## Al(Me-amd)(a) → Al(a) + Me-amd(a) on Al,Ru-terminated RuAl(110), Me-amd: N,N'-dimethylacetamidinate
rev-vdW-DF2 results
remark: DFT didn't follow the whole path
Al-N bond length in the transition state (breaking bond): 2.87 Å
absolute value of the transition-state imaginary frequency, frozen slab: 123 cm-1
net Bader charge of the adsorbate at the transition state: 0.05 e
ΔE_ZPE‡ for the forward reaction: -0.04 eV